First-principles data

[HSE06] YSc2GaN4 (Pm), Mg substituting for Sc (site 2 of 2), 1 in 8 (remark: doubtful: it includes the strain energy of another functional's geometry): ΔE_sub = 4.28 eV
[PBEsol] SrPt2CuSi2 (No. 164), Pb dopant on a Si site (Pb_Si), 1 of 8 replaced (remark: doubtful: it relaxed to a cell whose proportions differ from the given one's by over 8%): ΔE_sub = 1.51 eV
[r²SCAN+SOC] BaMoO3 (No. 166), Ce dopant on a Ba site (Ce_Ba), 1 of 7 replaced (remark: doubtful: it includes the strain energy of another functional's geometry): ΔE_sub = 0.69 eV
[PBEsol] Ca2Ir3PtSi4 (No. 21), Mn dopant on an Ir site (Mn_Ir) (4-fold site), 1 of 9 replaced: ΔE_sub = 1.18 eV
[SevenNet-l3i5 (machine-learned potential)] HfZr3S6 (No. 12), Te dopant on a S site (Te_S) (site 2 of 2), 1 of 18 replaced: ΔE_sub = 1.43 eV
[PBEsol] Ca2PdAu3In2 (No. 156), Sr dopant on a Ca site (Sr_Ca) (14-fold site), 1 of 8 replaced: ΔE_sub = 0.33 eV
[r²SCAN+rVV10] delafossite PtCoO2, Au dopant on a Co site (Au_Co), 1 of 7 replaced: ΔE_sub = 6.17 eV
[vdW-DF2] Co2HfSi2 (I4/mmm), Zn substituting for Co, 1 in 10: ΔE_sub = 1.85 eV
[PBEsol] ZrSn2Se6, P dopant on a Se site (P_Se) in a sheet, 1 of 24 replaced: ΔE_sub = 1.72 eV
[WC] Ba3CrN3 (No. 176), O dopant on a N site (O_N), 1 of 12 replaced (remark: doubtful: it includes the strain energy of another functional's geometry): ΔE_sub = -2.24 eV
[r²SCAN] Ir2Ga (P2/m), Co substituting for Ir (next to 6 Ga and 7 Ir), 1 in 16: ΔE_sub = 0.52 eV
[rev-vdW-DF2] IrAg2CuAl4 (No. 156), Ni dopant on an Ir site (Ni_Ir), 1 of 4 replaced (remark: doubtful: it includes the strain energy of another functional's geometry): ΔE_sub = 0.64 eV